DFT results

Within r²SCAN, Mg3In4 (I4/mmm, #139) is found to have a real part of the dielectric constant at a wavelength of 633 nm of -38 and an imaginary relative permittivity (2nk) at 633 nm of 19. Within r²SCAN, ScHfRu2 (P4/mmm, #123) is found to have a real part of the dielectric constant at a wavelength of 633 nm of 5.5 and an imaginary relative permittivity (2nk) at 633 nm of 20. Within r2SCAN+rVV10, La6SnTe5 (C2/m, #12) is found to have a stiffness matrix element C46 of 24.3 GPa. Ag2Ga5 (R-3m, #166) was studied in r²SCAN, where its unscreened Drude plasma frequency ħω_p equals 8.41 eV, its lowest principal unscreened plasma frequency equals 7.15 eV, its lowest-energy plasmon equals 12.34 eV, its plasmonic quality factor −ε_1/ε_2 at 633 nm equals 1.6, its solar absorptance α_s (opaque) equals 13 % and its daylight transmission at 10 nm thickness equals 12 %. SrV2(P2O7)2 (P-1, #2) was studied in r2SCAN+U, where its bulk/shear modulus ratio equals 1.83, its longitudinal speed of sound equals 6.04 km s⁻¹, its v_t equals 3.40 km s⁻¹, its Debye sound velocity v_D equals 3.78 km s⁻¹, its Debye temperature (Θ_D) equals 487 K and its glass limit of κ_lat equals 1.3 W m-1 K-1. Ag6Zn2In (C2/c, #15) was studied in r²SCAN, where its absolute value of the nuclear quadrupole coupling constant of indium equals 49.6 MHz and its highest zero-field quadrupole resonance frequency of the In nuclei equals 8.04 MHz. Within r²SCAN, BaPd2Au3 (P6/mmm) is found to have a NN Pd–Au separation of 2.79 angstrom and a NN Ba–Pd separation of 3.26 angstrom. Within r²SCAN, BaSr3Mg8 (P3m1, #156) is found to have a resistivity–mean free path product along the worst axis of 34.5 ×10⁻¹⁶ Ω m². Within r2SCAN+rVV10, NbTeSe (R3m, #160) is found to have a resistivity–mean free path product along the worst axis of 653 ×10⁻¹⁶ Ω m² and a current spin polarization of -3 %. Within r²SCAN, Ca2AgAu2 (P4/mbm, #127) is found to have an unscreened Drude plasma frequency ħω_p of 4.44 eV, a lowest principal unscreened plasma frequency of 4.25 eV, a lowest-energy plasmon of 2.56 eV, a width of the transparency window above the plasmon of 0.00 eV, a plasmonic quality factor −ε_1/ε_2 at 633 nm of 1.1 and a solar absorptance α_s (opaque) of 33 %. Within r²SCAN, NbWIr6 (P-6m2) is found to have an average Bader volume of Nb of 10.9 Å^3, an average Bader volume of W of 12.1 Å^3 and an average Bader volume of Ir of 15.7 Å^3. Within HSE, phenakite-type Li2MoO4 is found to have a calculated band gap of 6.0 eV.